Computed values

r²SCAN predicts that Li6MgTe4 (P-4m2) has a mass density of 3.49 g/cc, a decomposition energy ΔEd (compound minus competing phases) of 13 meV/atom and a cohesive energy per atom of 3.00 eV per atom.

r²SCAN gives BiTh3N3 (C2/m, monoclinic) a magnetic moment of 0.00 Bohr magnetons per atom.